1. Sc3Pd2Ga3Si [P-62m]: PBEsol formation enthalpy -0.8 eV/atom
2. IrNiSi4 [P4/mmm]: HSE06 formation enthalpy -0.5 eV/atom
3. cubic NbCu3 [Pm-3m, #221]: RPA@PBEsol (remark: doubtful: it includes the strain energy of another functional's geometry) formation enthalpy 0.4 eV/atom
4. rhombohedral ordered Si0.25Ge0.75 [R-3m, #166]: PBEsol+SOC (remark: doubtful: it includes the strain energy of another functional's geometry) formation enthalpy 0.0 eV/atom